Calculated properties

| Compound | Space group | Case | Functional | Result |
|---|---|---|---|---|
| NiMo₂P₃ | C2/m | - | DFT (r2SCAN) | elastic constant (C44) 103 GPa; elastic constant (C55) 98.0 GPa; elastic constant (C66) 150 GPa; elastic constant (C15) 40.9 GPa; elastic constant (C25) 2.5 GPa; elastic constant (C35) -29.6 GPa |
| ZnPd₄Mn₃ | I4/mmm | - | r²SCAN with spin–orbit coupling | magnetic anisotropy constant -0.38 MJ/m³; magnetic anisotropy energy -0.093 meV per magnetic atom |
| PtPdNi₂ | P4/mmm | - | DFT (r2SCAN) | mean Bader basin volume (Ni) 10.3 Å³; mean Bader basin volume (Pd) 14.4 Å³; mean Bader basin volume (Pt) 17.0 Å³ |
| BiGa | Cmcm | - | r²SCAN+rVV10 | absorption of a small sphere in water (400 to 700 nm) 5.6 μm²/μm³; absorption of a small sphere in water (700 to 1350 nm) 1.3 μm²/μm³ |
| Nd₃WO₉B | P6₃ | - | DFT (r2SCAN) | nearest neighbours (B–O) 1.37 Å; nearest neighbours (W–O) 1.88 Å; nearest neighbours (Nd–O) 2.35 Å |
| Ti6RuAs2 | P-62m | - | DFT (r2SCAN) | interband ε2 (3 eV) 20; interband ε2 (5 eV) 9.5 |
| Li4ZnSeO6 | C2 | - | DFT (r2SCAN) | volume 8.7 Å³ per atom |
| SnZnBa₂N | P2₁/m | Mössbauer hyperfine parameters of 119Sn | r²SCAN+rVV10 | isomer shift against CaSnO3 or SnO2 (Sn) 2.10 mm/s; quadrupole splitting (Sn) -2.02 mm/s; field gradient Vzz (Sn) 23.4 ×10²¹ V/m²; field gradient's asymmetry (Sn) 0.52 |
| Ga₁₁Zn | P6/mmm | - | DFT (r2SCAN) | resistivity times mean free path along worst axis 7.50 ×10⁻¹⁶ Ω m² |
| BiKP₄O₁₂ | P2₁/c | - | DFT (r2SCAN) | quadrupole coupling size (Bi) 134 MHz; highest NQR line (Bi) 21.6 MHz |
| KEu(SO4)2·H2O | P21/c | - | DFT (r2SCAN) | electrons per atom (filled shells, K 3p) 6.0; band centre from the valence band top (filled shells, K 3p) -10.97 eV; electrons per atom (filled shells, Eu 5d) 1.1; band centre from the valence band top (filled shells, Eu 5d) -4.21 eV; electrons per atom (filled shells, Eu 4f) 6.2; band centre from the valence band top (filled shells, Eu 4f) -0.92 eV |
| Zn₇Au₂Sc₃ | R3̄m | - | DFT (r2SCAN) | interband ε2 (3 eV) 10; interband ε2 (5 eV) 10 |
| AcP₃O₉ | C222₁ | - | DFT (r2SCAN) | electrons per atom (filled shells, Ac 6d) 1.0; band centre from the valence band top (filled shells, Ac 6d) -3.52 eV; electrons per atom (filled shells, Ac 5f) 0.4; band centre from the valence band top (filled shells, Ac 5f) -2.62 eV; electrons per atom (filled shells, P 3p) 1.1; band centre from the valence band top (filled shells, P 3p) -5.76 eV |
| La5O4(TeO3)2Br3 | C2/m | - | r²SCAN shifted to the HSE06 gap | refractive index at 589 nm (at 22° from c) 2.00; refractive index at 589 nm (along b) 2.06; refractive index at 589 nm (at 18° from a) 2.09 |
| BiCaSr₂P | P4/mmm | - | r²SCAN+rVV10 | volume 35.5 Å³ per atom |
| Ga₆Fe₆Tb | Immm | - | DFT (r2SCAN) | mean Bader basin volume (Tb) 15.8 Å³; mean Bader basin volume (Fe) 12.8 Å³; mean Bader basin volume (Ga) 15.4 Å³ |